Simulation summary

At the PBE+D3(BJ) level, a free-standing 2D crystal of ordered WS1.25Se0.75 [#8] (number of layers: 2) shows a mean NN distance of 2.439 Å, a thickness d from the bottommost to the topmost atom of 9.499 Å and an average layer-to-layer distance of 6.191 Å.
According to MACE-MPA-0 (machine-learned potential), a Zn substitutional on Hg (Zn_Hg) in ordered Mg0.625Hg0.375 [#193] (on 1 of 12 sublattice sites) has a substitution energy E_sub of 0.39 eV.
At the LDA level, AuMg [#166] shows a N(E) within ~0.4 eV of EF of 0.279 states/eV per atom.
At the PBE level, neutral H at an interstitial site (H_i) in MgHfTa2O8 [#3] (24 atoms/cell) (remark: doubtful) shows a calculated largest gap near EF of 3.263 eV and a calculated ε(lowest unoccupied) − ε(highest occupied) of 0.162 eV.
According to TPSS, K substituting for Ba in BaMn2Sb2 [I4/mmm] (1 in 5) (remark: doubtful) has a total spin moment ms of the cell of 0.004 Bohr magnetons and a largest local magnetic moment (spin contribution) of 3.567 Bohr magnetons.
At the PBE level, the (010) surface plane of ordered NbAs0.5P0.5 [#44] (d_slab = 5.1 Å) shows a N(E) within ~0.2 eV of EF of 0.880 states/eV per atom.
According to PBE, an In substitutional on Zr (In_Zr) in reidite (zirconium(IV) silicate) [#88] (25% In doping) has an a of 4.779 Å, a unit-cell parameter c of 10.77 Å, a mean distance between the dopant and its 8 nearest neighbours of 2.293 Å and a lattice volume change on a per-atom basis of 1.736 %.
At the vdW-DF-cx level, a neutral Mo-on-Te antisite (site 3 of 3) in Mo2SeTe3 [P3m1] (24-atom cell) shows a calculated largest gap near EF of 0.201 eV and a calculated ε(lowest unoccupied) − ε(highest occupied) of 0.000 eV.